DFT results

Compound; Space group; Case; Theory; Remark; me* [m₀]; lab value
LiTa3O8; P2_1/c; -; TASK; -; 1.78; -
HgGa4As4Se; R3m; -; r2SCAN; -; 0.04; -
MgZn3Hg2S2Se4; Cm; -; r2SCAN; -; 0.12; -
Cs2SrSnGeSe4; Cm; -; mBEEF; -; 0.46; -
CuGaTi2O6; R3; -2.4% biaxial strain in the (10-10) plane; mBJ; doubtful; 3.80; -
Cs2NaBi; P6_3/mmc; -; r2SCAN; -; 0.14; -
SrMg2Sb2O8; R-3; -; PBEsol; -; 0.33; -
Be2SbN3; Cmc2_1; -; MVS; -; 0.32; -
C4Te6; P2_1/c; -; rVV10; -; 0.57; -
CoRh3Sb4S4; R3; constrained to the CoRh3As4S4 lattice; r2SCAN; -; 2.87; -
LiCd2InSe4; I-42m; +3% biaxial strain in the (001) plane; r2SCAN; -; 0.16; -
C23H12F3NO6S4; P-1; -; MS-B86bl; -; 5.18; -
C10H10O4S2; P-1; at a pressure of 2 GPa; HSE06+D3; -; 1.37; -
Bi2Ge2O7; Fd-3m; +2.4% uniaxial deformation along [001]; r2SCAN; -; 0.55; -
CaTiBr5; C2/c; -; r2SCAN; doubtful; 3.01; -
NaCdAsO4; I-4; -; PBEsol; -; 0.44; -
LiZrPtGa; F-43m; -; LDA; -; 2.15; -
YSc4GaN6; P2/m; +4.5% uniaxial deformation along [100]; PBEsol; doubtful: the gap is so narrow that the bands may be inverted; 0.18; -
Zr2PdS6; P-1; -; r2SCAN+D3(BJ); doubtful; 0.44; -
tetragonal YNbO4; I41/a; -; r2SCAN; -; 2.22; -
CCl4; I-42m; -; HSE06+D3; -; 1.92; -
Sr2Sc2O5; C2/m; -; r2SCAN; -; 0.89; -
SnGa4S7; Pc; -; PBEsol; -; 0.36; -
CsClF2; R-3m; -; WC; -; 1.62; -
Na2SnI4; Cmmm; -; PBEsol; -; 0.43; -
TiO2(B); C2/m; -0.5% uniaxial deformation along [100]; PBEsol; -; 1.99; unstrained TiO2 (anatase, I41/amd): electron mass = 1 m_e (smallest effective mass, slightly oxygen-deficient)
ordered Na0.8Li0.2I; R-3m; -1% equibiaxial strain in (11-20); PBEsol; -; 0.26; -
CrSCl; Pmmn; +1% equibiaxial strain in (001); TASK; -; 0.49; -
MgNiC2O6; R-3; -; PBEsol; doubtful; 3.51; -
WOBr4; I4; -2.25% (001) biaxial strain, out-of-plane dimension fixed; LDA; doubtful; 0.72; -
CO2; P42/mnm; at 3 GPa; LDA; -; 1.26; -
RbLaSe2; R-3m; -; PBEsol; -; 0.60; -